Formula & System & Functional & Remark & Huang–Rhys factor on the q = 0 potential energy surface, starting from the q = -1 structure & Effective phonon energy ħΩ in charge state 0, along the 0/-1 configuration coordinate [meV] & Huang–Rhys factor on the q = -1 potential energy surface, starting from the q = 0 structure & Effective phonon energy ħΩ in charge state -1, along the 0/-1 configuration coordinate [meV] & Luminescence band width at 0 K for capture of a hole by the defect with charge -1 [eV] \\
\hline
α-quartz SiO2 & F(O)-Hf(Si) pair, total magnetic moment 1 μB for q = 0 and 0 μB for q = -1, metastable configuration at q = 0 & r²SCAN & one charge is never the lowest (negative U); it has rearranged away from the named sites; one vibration describes it poorly; such values missed their lab check & 47 & 34 & 130 & 20 & 0.53 \\